Simulation summary

Task: estimate the HISS result for the Na₂ZnPH (1 0 0) surface (P2₁/m) (12.0 Å film) (remark: doubtful: it includes the strain energy of another functional's geometry).
Answer: surface energy γ 0.29 J/m²

Task: estimate the HSE06 result for a nanosheet of CdSn₂O₂Br₂ (C2/m) (1 layer).
Answer: electron affinity 3.05 eV

Task: estimate the PBEsol+D3(BJ) result for Li₃PSe₄ (I-42m) (remark: doubtful: it relaxed to a cell whose proportions differ from the given one's by over 8%).
Answer: cell volume per atom 21.4 A^3/atom

Task: estimate the r2SCAN result for the (0001) surface of Pt2Te (P63/mmc) (17.4 Å film).
Answer: work function Φ 4.94 eV

Q: What does N12 give for the SrNiGe₂ (0 0 1) surface (Cmcm) (6.3 Å film)?
A: The work function Φ is 3.27 eV.

Q: What does HSE06 give for orthorhombic In₂W₃O₁₂?
A: The calculated minimum vertical band gap is 6.247 eV.

Q: What does PBEsol give for a (111) film of VPd3 (about 11 Å thick)?
A: The calculated energy band gap is 0.00 eV.

Q: What does HSE06 give for the BeAg₂SnTe₄ (1 0 0) surface (I-42m) (6.1 Å film)?
A: The electron affinity is 4.47 eV.

Q: What does r2SCAN-L give for a Ta-on-Ti substitution (TaTi) in HfTi₄C₅ (I4/m) (1 in 12)?
A: The density of states within about 0.4 eV of the Fermi energy is 0.171 states/eV per atom.

Q: What does PBEsol give for Ca₆SiGeN₆ (R3)?
A: The speed of sound (longitudinal, polycrystalline) is 7.007 km/s, the polycrystalline transverse sound velocity is 4.156 km/s and the θ_D from elastic constants is 549.1 K.

Task: estimate the N12 result for SnGe₂Si₃N₈ (Imm2).
Answer: calculated widest gap in the density of states around E_F 2.377 eV and calculated energy gap between occupied and unoccupied states 2.377 eV

Task: estimate the r2SCAN result for the SrMgPd₄Sn₂ (11-20) surface (R-3m) (6.8 Å film).
Answer: mean nearest-neighbour distance 2.708 Å, slab thickness between the outermost nuclei 4.735 Å and shortest nearest-neighbor distance 2.552 Å

Q: What does r2SCAN+rVV10 give for a Sc-on-Lu substitution (ScLu) in LuO₂ (C2/m) (1 in 8)?
A: The substitution energy is 0.28 eV.

Task: estimate the PBEsol result for neutral interstitial H (Hᵢ) in Al₅P₂Sb₃ (Imm2) (30-atom cell, from the pure elements).
Answer: formation energy 1.07 eV

Q: What does vdW-DF2 give for AuZn2Ga (P4/mmm) (remark: doubtful: it relaxed to a cell whose proportions differ from the given one's by over 8%)?
A: The E_f is -0.08 eV atom⁻¹.

Q: What does SCAN+rVV10 give for the NiSbAs (0 1 0) surface (Pmn2₁) (9.8 Å film) (remark: doubtful: it includes the strain energy of another functional's geometry)?
A: The surface energy γ is 1.30 J/m².

Task: estimate the LDA result for a sheet of MnSnS4 (P2/m) (1 layer).
Answer: cleavage energy E_cl 0.32 J/m²

Q: What does r2SCAN+D3(BJ) give for Ti₄AgAl₅ (P4/mmm)?
A: The cell volume per atom is 15.8 A^3/atom.

Task: estimate the HSE06 result for the YRh₂As₂ (1 0 0) surface (P4/nmm) (6.2 Å film).
Answer: calculated energy band gap 0.00 eV

Task: estimate the HSE06 result for Na₃LiS₄ (C222) (remark: doubtful: it includes the strain energy of another functional's geometry).
Answer: mixing energy relative to LiS and NaS in the I4/mmm structure 17.67 meV atom⁻¹

Task: estimate the HSE12s+SOC result for the ZrNb₂C₃ (0 1 0) surface (Immm) (4.5 Å film).
Answer: density of states within about 0.2 eV of the Fermi energy 0.325 states/eV per atom

As measured, RbMnCl3 (phase not stated) has an ordered moment of 4.2 μB (for Mn, 4.2 K, from (102) magnetic line, neutron diffraction).
Task: estimate the BLYP result for RbMnCl₃ (P4/mbm) (remark: not the ground state).
Answer: largest atomic spin magnetic moment 4.571 μB

Task: estimate the PET-OMAD-S (machine-learned potential) result for the (110) surface of Hf3Zr2CN4 (I4/mmm) (9.1 Å film).
Answer: surface energy γ 1.48 J/m²

Q: What does PBEsol give for a Pt-on-Au substitution (PtAu) in AuNiSb (F-43m) (1 in 8)?
A: The density of states within about 0.4 eV of the Fermi energy is 0.564 states/eV per atom.